{"compound": "amorphous SiO₂ with a methylated surface, used as a model of SiOCH, having 2.8 Si-CH₃ and 1.4 OH per square nanometer", "system": "reaction C6H15Si* + H2 → C6H16Si + H* at a full inhibitor layer of butyl(dimethylamino)dimethylsilane (bound by SiMe2(nBu)(NMe2) + H* → SiC6H15* + C2H7N; 0.7 per nm²), A = 1.45 nm² per cell", "method": "r²SCAN+rVV10", "remark": "one patch of a glass that a learned potential made; the slab may have a lower form", "dTS(Si–H) of the bond formed in the reaction [angstrom]": 1.75, "dTS(H–O) of the bond formed in the reaction [angstrom]": 1.31, "H-H separation in the transition state, bond broken in the reaction [angstrom]": 0.92, "Si–O separation at the saddle point for the bond that breaks [angstrom]": 2.09, "TS imaginary frequency (lower bound) [1/cm]": 925, "ZPE correction to the transition-state energy, relative to the separated reactants [eV]": 0.11}